When monoclinic P21/c ZrO₂ with 3.12% cation-site Mn doping and 1.56% of O sites vacant for charge compensation (cell and ions relaxed to zero stress, single Zr₃₁MnO₆₃ SQS cell) is calculated with DFT (PBEsol) (remark: not checked against measurements), the average high-frequency dielectric constant ε_∞ is 5.31.

When tetragonal P42/nmc Hf₀.₅Zr₀.₅O₂ with Ca and W substituting 6.25% and 6.25% of the cations, respectively (cell and ions relaxed to zero stress, single Hf₁₄Zr₁₄Ca₂W₂O₆₄ SQS cell) is calculated with r2SCAN+rVV10 (remark: not checked against measurements; the tetragonal cell is distorted, and is tetragonal only on average), the average high-frequency dielectric constant ε_∞ is 4.91.

We ran r2SCAN+rVV10 on HfO₂:(Ca,Nb) in the polar Pca2₁ phase, on 3.12% and 6.25% of cation sites respectively (cell and ions relaxed to zero stress, single Hf₂₉Nb₂CaO₆₄ SQS cell) (remark: not checked against measurements) and found that its average high-frequency dielectric constant ε_∞ is 4.82.

We ran r2SCAN+rVV10 on m-phase ZrO₂ (P21/c) containing barium at 3.12% and niobium at 6.25% of all cations (cell and ions relaxed to zero stress, single Zr₂₉Nb₂BaO₆₄ SQS cell) (remark: not checked against measurements) and found that its average high-frequency dielectric constant ε_∞ is 5.01.

When monoclinic (P21/c) Hf0.5Zr0.5O2 with Cd on 3.12% of the cation sites and compensating vacancies on 1.56% of the O sites (stress-free, one quasi-random Zr16Hf15CdO63 cell) is calculated with hybrid DFT (HSE06) (remark: not checked against measurements), the average high-frequency dielectric constant ε_∞ is 4.36.

We ran DFT (r2SCAN) on P42/nmc tetragonal HfO₂, Y on 6.25% of cation sites, compensating O vacancies on 1.56% of O sites (epitaxially strained to the (001) plane of the polar phase at +1% biaxial strain, in its own lowest-energy orientation, single Hf₃₀Y₂O₆₃ SQS) (remark: not checked against measurements; the tetragonal cell is distorted, and is tetragonal only on average) and found that its average high-frequency dielectric constant ε_∞ is 4.54.

When monoclinic P21/c ZrO₂ with 3.12% cation-site Cd doping and 1.56% of O sites vacant for charge compensation (cell and ions relaxed to zero stress, single Zr₃₁CdO₆₃ SQS cell) is calculated with DFT (r2SCAN) (remark: not checked against measurements), the average high-frequency dielectric constant ε_∞ is 4.82.

We ran DFT (r2SCAN) on tetragonal (P42/nmc) ZrO2 with Ba on 3.12% of the cation sites and compensating vacancies on 1.56% of the O sites (clamped to the polar phase's (111) plane at +2% biaxial strain, in its own lowest orientation, one quasi-random Zr31BaO63 cell) (remark: not checked against measurements; the tetragonal cell is distorted, and is tetragonal only on average) and found that its average high-frequency dielectric constant ε_∞ is 4.99.